Calculated properties

When a 6-atom indium cluster adsorbed on the α-cristobalite SiO2(101) surface bearing 2.4 trimethylsiloxy and 2.4 OH groups per nm² (most stable cluster geometry obtained, surface reaction not included) is calculated with DFT-PBEsol (remark: the same calculation in r2SCAN+rVV10 missed its lab check; may include a change of the surface itself; includes a change of depth between the clusters), the fragmentation energy into adsorbed clusters of 4 and 2 atoms is 2.99 eV.